Computed values

formula & symmetry & system & method & remark & result & lab value \\
\hline
intermetallic Fe$_{2}$Co$_{2}$Pd(101) & I4/mmm & d$_{slab}$ = 10.9 Å & PET-OMat-S (machine-learned potential) & - & γ$_{surf}$ 2.1 J m⁻² & - \\
calcium cobalt oxide CaCoO$_{2}$ & Cmmm & - & HISS & - & calculated band gap 3.7 eV & - \\
magnesium silicide Mg$_{5}$Si$_{3}$ & I4/mcm & - & hybrid DFT (HSE06) & - & DOS near E$_{F}$ (about ±0.4 eV) 0.226 states/eV per atom & - \\
Cs1 Li2 O4 Rb1 Si1 & P$\bar{1}$ & - & DFT (r2SCAN) & - & conduction-band effective mass 0.47 m_e & - \\
tantalum niobium oxide TaNb$_{2}$O$_{6}$ & P4$_{2}$/mnm & (001) facet, d$_{slab}$ = 4.4 Å & PBEsol+DMFT & - & maximum long-time d-shell magnetic moment in the paramagnetic phase 0.260 μB; largest instantaneous d-shell magnetic moment 1.438 μB; mass enhancement factor 1.344 & - \\
intermetallic Hf$_{2}$CoSn(100) & P2$_{1}$/m & d$_{slab}$ = 16.3 Å & HSEsol & doubtful: it includes the strain energy of another functional's geometry & γ$_{surf}$ 1.5 J m⁻² & - \\
barium strontium aluminum arsenide Ba$_{2}$SrAl$_{2}$As$_{4}$ & P$\bar{1}$ & neutral Al vacancy defect, supercell of 36 atoms & DFT (r2SCAN) & doubtful & total magnetic moment per cell 0.497 μB; maximum local spin moment 0.055 μB & - \\
intermetallic TaNbWAl$_{9}$ & Fmm2 & substitutional Si on the Al site (next to 8 Al, 2 Nb, 1 Ta and 1 W), 1 in every 27 substituted & PET-OMAD-S (machine-learned potential) & - & substitution energy 0.1 eV & - \\
ZrNbSb & Pnma & (100) surface, 7.3 Å film & DFT (PBEsol) & - & vacuum work function 3.1 eV & - \\
intermetallic Mo$_{3}$Cr(110) & P4/mmm & d$_{slab}$ = 8.7 Å & DFT-LDA & - & DOS near E$_{F}$ (about ±0.2 eV) 1.019 states/eV per atom & - \\
hafnium titanium nickel silicide HfTiNiSi$_{3}$ & Amm2 & (010) facet, d$_{slab}$ = 7.4 Å & optB86b-vdW & doubtful: it includes the strain energy of another functional's geometry & γ$_{surf}$ 2.0 J m⁻² & - \\
intermetallic Pd$_{3}$Au$_{8}$ & C2/m & substitutional Ag on the Au site (site 3 of 4), 1 in every 24 substituted & DFT (PBEsol) & - & DOS near E$_{F}$ (about ±0.4 eV) 0.327 states/eV per atom & - \\
wurtzite cadmium(II) sulfide & - & substitutional Te on the Cd site, 1 in every 24 substituted & DFT (r2SCAN) & - & substitution energy 3.4 eV & - \\
L12 Pt3In & Pm-3m & (311) surface, 3.6 Å film & SG4 & - & calculated band gap 0.0 eV & bulk Pt3In (Cu3Au type, Pm-3m): band gap = 0 eV (a metal, no gap) \\
intermetallic Mg$_{2}$Hf$_{2}$Pt$_{3}$ & R3m & neutral Pt vacancy defect (site 1 of 3), 28-atom simulation cell, with respect to the elemental phases & MS-B86bl & doubtful: it includes the strain energy of another functional's geometry & formation energy E$_{f}$ 3.8 eV & - \\
calcite-type titanium borate & R$\bar{3}$c & substitutional Zr on the Ti site, 1 in every 8 substituted & DFT (r2SCAN) & - & cell length a 4.704 Å; lattice parameter c 15.07 Å; average nearest-neighbor distance at the 6-coordinate dopant site 2.101 Å; ΔV$_{atom}$/V$_{atom}$ 3.056 % & - \\
6H-Ba$_{4}$Ta$_{2}$O$_{9}$ & P6$_{3}$/m & substitutional Rb on the Ba site (site 3 of 3), 1 in every 8 substituted & DFT (r2SCAN) & - & total magnetic moment per cell 1 μB; maximum local spin moment 0.251 μB & - \\
intermetallic AuAg$_{5}$(10$\bar{1}$0) & P$\bar{6}$2m & d$_{slab}$ = 4.3 Å & GAM & doubtful & vacuum work function 4.2 eV & - \\
intermetallic Rh$_{2}$PtNiAl$_{4}$ & R$\bar{3}$m & neutral Ni-on-Pt antisite, supercell of 32 atoms & DFT (r2SCAN) & - & DOS near E$_{F}$ (about ±0.4 eV) 0.495 states/eV per atom & - \\
LiSr4TaNb2O12 & I4/mmm & - & vdW-DF-C09 & doubtful: it includes the strain energy of another functional's geometry & formation energy from the elements -3.2 eV per atom & - \\
gold indium antimonide Au$_{3}$In$_{4}$Sb$_{2}$ & Immm & (010) facet, d$_{slab}$ = 7.0 Å & DFT (r2SCAN) & doubtful: the cell's symmetry or starting geometry may have kept it from a lower structure & γ$_{surf}$ 0.5 J m⁻² & - \\
Cs2WBr6 & Fm-3m & - & DFT (r2SCAN) & - & DOS near E$_{F}$ (about ±0.2 eV) 1.384 states/eV per atom & - \\
β-GaSe & P63/mmc & Ta substituting for Se, 1 in 16 & HSE06+D3(BJ) & doubtful: it includes the strain energy of another functional's geometry & substitution energy 5.7 eV & - \\
intermetallic AgCuNiSn(010) & P2$_{1}$/m & d$_{slab}$ = 8.6 Å & vdW-DF2 & - & vacuum work function 4.8 eV & - \\